Calculated properties

| Compound | Symmetry | System | Functional | Remark | Result |
|---|---|---|---|---|---|
| zinc-blende GaAs | - | Bi_Ga | r2SCAN with HSE06 band edges | spin-orbit coupling matters here, and is left out; a charge may not be stable | double donor level (+2/+1) above Ev 0.23 eV; double donor level (+2/+1) below Ec 1.12 eV |
| atomic H adsorbed on fluorinated β-Ga2O3(010), with 2.9 terminal F and 8.7 bridging F per nm² | - | coverage of 0.73 × 10¹⁴ cm⁻² | rev-vdW-DF2//r2SCAN+rVV10 | not checked against measurements; a self-trapped state could be lower; the gap nearly closes, so it's sensitive to the cell and method; the surface is metastable, as it has a lower form | adsorption energy, defined as E(adsorbate/surface) − E(surface) − E(free adsorbate) -2.13 eV; energy of adsorption from half an isolated H2 molecule 0.30 eV |
| CoCp(CO)2 adsorbed on bare Cu2O(111) | - | molecular adsorption, coverage 0.81 nm⁻² | r2SCAN+rVV10 | the surface is metastable, as it has a lower form; a bond of the surface opens | shortest bond length between an Co atom of the adsorbate and an Cu atom of the surface 2.55 Å; shortest bond length between an C atom of the adsorbate and an Cu atom of the surface 2.21 Å; shortest bond length between an O atom of the adsorbate and an Cu atom of the surface 1.84 Å; shortest bond length between an C atom of the adsorbate and an O atom of the surface 1.31 Å; largest Co-C bond length change upon adsorption 0.177 Å; largest C-O bond length change upon adsorption 0.139 Å |
| non-crystalline Si3N4 with 4.3 surface NH2 and 4.3 surface NH per square nanometer | - | reaction [C5H7O2]* + Ru(dmbd)(CO)3 → [C5H7O2]Ru(dmbd)(CO)2* + CO (Ru(dmbd)(CO)3 = tricarbonyl(2,3-dimethylbutadiene)ruthenium) at a full inhibitor layer of acetylacetone (enol) (bound by Hacac + NH2* → C5H7O2* + NH3; 3.4 per nm²), less one molecule per cell,, cell footprint 1.16 nm² | HSE06-D3(BJ)//r2SCAN+rVV10 | not checked against measurements; its edge-sharing tetrahedra may be unusually reactive; one patch of a glass that a learned potential made; the slab has a lower form | reaction energy from the separated reactants to the adsorbed products 0.60 eV; energy of the separated products relative to the separated reactants 0.78 eV |
| [GeF4(OH)(H2O)]⁻(aq) → [GeF4(OH)]⁻(aq) step (octahedral → TBP, both in the singlet state) | - | balancing H2O in the liquid state | ωB97M-V/SMD//B3LYP-D4 with no outer waters | not checked against measurements | standard ΔG at 25 °C -3.5 kJ mol⁻¹ |
| the product complex of the gas-phase abstraction NbCl5 + CH3 → NbCl4 + CH3Cl | - | doublet | ωB97X-D3(BJ) | - | d(Nb–Cl) for the bond broken by the reaction 2.75 Å; Mayer bond order (MBO) of the Nb–Cl bond cleaved during the reaction 0.33; C-Cl bond distance (bond that forms during the reaction) 1.78 Å; Mayer bond order of the new C–Cl bond made by the reaction 0.92 |
| wurtzite Al0.67Sc0.33N with La on 8.33% of the cation sites | - | (0001) film at +2% biaxial strain, one quasi-random Al28Sc16La4N48 cell | r2SCAN+rVV10 | - | density (ρ) 3.763 g/cm^3; effective IR-active phonon frequency for E ⊥ c 525 cm-1; effective polar phonon frequency along the c axis 412 cm-1 |
| unsupported (100) nanosheet comprising 6 cationic layers of orthorhombic Pca21-HfO2 | - | P ∥ c, 1 × (O → NH) per face, 25 Å² cell | HSE06 on r2SCAN+rVV10 geometries | not checked against measurements | E_surf (mean of both faces, relative to the crystal and free NH3 and H2O at 0 K) 2.15 J m⁻²; energy with respect to the bulk monoclinic (P21/c) phase and isolated NH3 and H2O molecules at 0 K 636.6 meV per cation; total energy of the corresponding bulk phase relative to the bulk m-phase (P21/c) 72.4 meV per cation; reaction energy ΔE per replacement of O with NH on the pristine film, consuming NH3 and releasing H2O (negative if favourable) 0.981 eV |
| 2H-MoS2 | P6_3/mmc | La_Mo | r2SCAN+rVV10 with HSE06 band edges | the carriers may be the host's own; not converged with the cell's size; less sure for a partly filled d or f shell; this method missed its lab check | acceptor level (0/-1) above Ev 0.42 eV; acceptor level (0/-1) below Ec 1.06 eV; double acceptor level (-1/-2) above Ev 0.73 eV; double acceptor level (-1/-2) below Ec 0.75 eV |
| rutile SnO2 | - | W_Sn, net magnetization 0 μB (q = +2), 1 μB (q = +1) | HISS | this method missed its lab check | double donor level (+2/+1) above Ev 2.45 eV; double donor level (+2/+1) below Ec 1.60 eV |
| Li-Pd compound LiPd | P-6m2 | - | r2SCAN meta-GGA | not checked against measurements | electron-phonon mass enhancement parameter λ 0.113; transport electron-phonon coupling constant λtr along a 0.0990; c-axis transport electron–phonon coupling constant 0.105; ωln (log-averaged phonon frequency) 16.4 meV |
| one Cu atom filling a single Si vacancy in the top atomic layer of the Si-terminated (111) facet of NiSi2 | - | - | RPBE on rescaled rev-vdW-DF2 geometries | the same calculation in rev-vdW-DF2 missed its lab check on pure metals | substitution energy E_sub (Cu on the Si site, elemental solid reference states) 0.43 eV; ΔE_seg (this site minus the equivalent site at 4.6 Å depth) 0.63 eV |
| Ga-Zn-O in the amorphous phase (Ga:Zn at. ratio 2:1) | - | O atom (bonded to 2 Ga and 2 Zn; to 2 Ga and 1 Zn without the defect; 2.89 Å from the defect) at an O vacancy (charge +2; the missing O was bonded to 2 Ga and 2 Zn; nearest metals Ga at 1.8 Å, Zn at 2.3 Å, Zn at 2.6 Å, Ga at 2.6 Å and Zn at 3.0 Å) | HSE06 on r2SCAN geometries | such values missed their lab check; a learned potential made the glass; includes a lasting rearrangement of the glass | ¹⁷O QCC (C_Q) 3.66 MHz |
| B-Ta2O5 | - | Mg_i, Δμi = 0 for all elements, relative to the elemental phases | rev-vdW-DF2 with HSE06 band edges | a lower state may be missing; not checked against measurements | formation energy with the Fermi level at midgap -4.28 eV; favoured charge state with the Fermi energy at the middle of the band gap 2 e |
| Si-for-Ti substitution in amorphous Ti47N33O20 | - | site-averaged | PBEsol on r2SCAN geometries | not checked against measurements; a learned potential made the glass | substitutional energy with respect to bulk silicon and bulk titanium 3.03 eV |
| AlN(10-10) surface terminated by one NH2 per top-layer Al and one H per top-layer N | - | reaction N-AlEt2* + NH3 + NH3 → N-AlEt(NH2)* + C2H6 + NH3 (co-reactant's ligand exchange; following N-H* + AlEt3 → N-AlEt2* + C2H6; the grafted Al is bonded to one N and one NH2 of the surface), cell cross-section 0.93 nm² parallel to the surface | r2SCAN+rVV10 | this method missed its lab check on barriers; a higher saddle may lie on the way; a lower path may exist | activation barrier from the adsorbed state 1.76 eV; ΔE‡ measured from the infinitely separated reactants 0.89 eV; reverse activation energy from the adsorbed products 2.43 eV |
| gaseous SnH2Cl | - | name: chlorodihydridotin | ωB97M-V//ωB97X-D3(BJ) | - | Sn 5p weight in the hole orbital created by vertical ionization 55 %; Sn 5s weight in the hole orbital created by vertical ionization 16 %; H 1s weight in the hole orbital created by vertical ionization 13 %; Cl 3p weight in the hole orbital created by vertical ionization 12 %; share of the vertical-ionization hole orbital not accounted for by the isolated atoms' occupied shells 4 %; RMS radius of the vertically ionized orbital 1.8 Å |
| GaAl7N8 | Cm | W on Ga's site, an ordered alloy | HSE06 hybrid DFT | spin-orbit coupling matters here, and is left out; less sure for a partly filled d or f shell; a charge may not be stable; the host's gap may be too narrow | double acceptor level (-1/-2) above Ev 4.96 eV; double acceptor level (-1/-2) below Ec 0.27 eV |
| Mo(110) surface carrying 10.7 adsorbed fluorine atoms per nm², with no termination before adsorption | - | simulation cell with a 0.84 nm² cross-section parallel to the surface | rev-vdW-DF2//r2SCAN+rVV10 | r2SCAN+rVV10 missed its lab check on level shifts | surface work function 6.01 eV; ΔWF vs. unmodified surface 1.23 eV |
| gas-phase dissociative ionization e⁻ + WF5(NEtMe) → WF4(NEtMe) + F⁺ + 2 e⁻ | - | - | ωB97M-V//ωB97X-D3(BJ) | not checked against measurements | thermodynamic threshold (T = 0 K) 21.79 eV |
| amorphous indium gallium zinc oxide with an atomic ratio of In:Ga:Zn = 1:2:1 | - | O atom (bonded to 2 In and 1 Ga; 3.58 Å from the defect) at an O vacancy holding one H (charge -1; as H on metal; the missing O was bonded to 1 In and 2 Ga; nearest metals In at 1.6 Å, Ga at 1.7 Å, Ga at 2.0 Å, Zn at 3.4 Å and In at 3.8 Å) | HSE06 on r2SCAN geometries | such values missed their lab check; a learned potential made the glass; metals trap two of the electrons, and in HSE06 such forms are almost never as stable as charge +1 | ¹⁷O QCC (C_Q) 5.24 MHz |
| clean Cu(111) surface | - | reaction CoCp2 → Co(C5H5)* + C5H5* (CoCp2 = bis(cyclopentadienyl)cobalt) at a full inhibitor layer of aniline (bound by aniline → C6H6N* + ½ H2; 5.4 per nm²), less one molecule per cell,, cell footprint 1.48 nm² | rev-vdW-DF2//r2SCAN+rVV10 | not checked against measurements; a surface atom is drawn up, over an unknown barrier; from a constrained structure, not a true saddle | transition-state level, with the zero of energy at the separated reactants 3.47 eV; Ea from the adsorbed state 4.24 eV; inhibitor-induced shift in transition-state energy (inhibited minus uninhibited surface, each at its best site) 2.73 eV |
| GaInO$_4$Zn | P2/m, No. 10 | technetium substitutional on gallium, ordered cations, spin moment of 1 μB in the +3 charge state and 2 μB in the +2 charge state | HSE06 hybrid DFT | such values missed their lab check | Franck–Condon relaxation energy in charge state +3 after a vertical transition from charge state +2 0.89 eV; Huang–Rhys factor S for relaxation in charge state +3 from the geometry of charge state +2 22; 1D effective phonon energy ħΩ, charge +3, +3/+2 CCD 35 meV; Franck–Condon relaxation energy in charge state +2 after a vertical transition from charge state +3 0.98 eV; Huang–Rhys factor S for relaxation in charge state +2 from the geometry of charge state +3 24; 1D effective phonon energy ħΩ, charge +2, +3/+2 CCD 36 meV |
| Cl-doped In2O3 (Ia-3, 4.17% of O sites substituted, 1.9×10²¹ cm⁻³) | - | neutral dopants in a periodic supercell, undoped r2SCAN lattice parameters, without SOC | r2SCAN meta-GGA | not checked against measurements | calculated host Eg without dopants 1.647 eV |
| 4H-SiC | - | N_i-N_C complex, 4H polytype, charge +1, spin 1/2, on the quasi-cubic site of C, about Cs symmetry, nucleus: Si with 2 N at 1.67 to 1.85 Å and 2 C at 1.86 Å, 2.45 Å from the atom with the most spin | PBEsol on HSE06 geometries | - | Voronoi atomic spin population ρ 0.033 electrons |
| a 6-atom Ag cluster on bare α-Al2O3(0001) | - | lowest flat-lying form | r2SCAN+rVV10 | the flat form isn't level | d_min(Ag-Ag) in the cluster 2.68 Å; nearest-neighbor distance to a surface O atom 2.47 Å; qB(cluster) -0.02 e; Hirshfeld net spin population N↑ − N↓ of the cluster 0.0 μ_B; metal–support adhesion energy of the whole cluster, with the free cluster held in its adsorbed shape (positive if bound) 4.56 eV |
| PbZrO3 crystallizing in the ilmenite structure type | - | fully relaxed, space group R-3 | r2SCAN+rVV10 | not checked against measurements; the ilmenite-type cell's phonons weren't tested | smallest lattice constant 5.569 Å; second-longest lattice constant 5.569 Å; length of the longest unit-cell vector 18.302 Å; Vf.u. 81.93 Å^3; maximum ionic displacement relative to the ideal sites 0.31 Å |
| CH3C(O)N* → CH3CO* + N* on Ni(111) | - | - | r2SCAN+rVV10//rev-vdW-DF2 | not checked against measurements | reaction energy E_rxn, non-interacting separate adsorbates 0.68 eV |
| the aqueous equilibrium [As(OH)3] + C2H5NO2 ⇌ [As(C2H4NO2)(OH)2] + H2O | - | ligand, in any protonation state: glycinate | PBE0-D3(BJ)/SMD//B3LYP-D4 with no outer waters | not checked against measurements, and ωB97M-V/SMD's mean absolute error on binding constants is 8.1 log units | common logarithm of the reaction equilibrium constant at 25 °C -5.9 |
| thermal ALD of TiAl on Al-terminated γ-TiAl(110) from TiBr4, then AlH3(N(CH3)3) | - | doses: 10 Pa for 2 s then 100 Pa for 10 s, with 5 s purges | a mean-field microkinetic model on rev-vdW-DF2 (worse than guessing on published processes) | this model missed its lab check; some by-products' volatility is assumed; no growth of TiAl, with solid TiH2 favoured; that may be false, as this functional puts deposition too far uphill | net Al growth per cycle at 100 °C 0.00 atoms/nm²; net Ti growth per cycle at 100 °C 0.00 atoms/nm² |
| zinc-blende indium(III) phosphide | F$\bar{4}$3m | Er dopant on an In site, Δμ$_{i}$ = 0 for all elements, relative to the elemental phases | HSE06 hybrid DFT | the guest's 4f shell is frozen; not checked against measurements | formation energy with the Fermi level at midgap -1.33 eV; favoured charge state with the Fermi energy at the middle of the band gap 0.00 e; formation energy (charge 0, Fermi level at VBM) -1.33 eV |
| single water molecule incorporated molecularly or as two hydroxyl groups in amorphous indium gallium zinc oxide (In:Ga:Zn = 2:1:2) | - | charge 0, as two hydroxyls, with O bonded to Zn at 2.09 Å, In at 2.25 Å, In at 2.29 Å, and O bonded to Zn at 1.95 Å, In at 2.30 Å | r2SCAN meta-GGA | a learned potential made the glass | maximum harmonic wavenumber ν̃_max of the defect atoms, host held fixed 3438 cm-1; mean q_Bader of that O -1.29 e |